{"formula": "(101)-oriented alpha-cristobalite SiO₂ with 4.9 Q3 Si-OH surface sites per nm²", "case": "band of the antisymmetric N-H stretch of NH2 bonded to Hf (one mode per cell) at the reacting site after the step O-HfI3* + NH3 → O-HfI2(NH2)* + HI (earlier: HfI4 binds at O-H and loses I as HI), 1.6 nm² cell", "xc": "r2SCAN+rVV10", "remark": "not checked against measurements; the product may have lower forms", "surface-normal component of the infrared intensity per cell [km/mol]": 7.3}